Computed values

When Bi2Sb6SeSTe10 [Pm] is calculated with PBE+D3(BJ), the energy of mixing from BiSb3SeTe5 and BiSb3STe5 in the R3m structure is 1.197 meV/atom.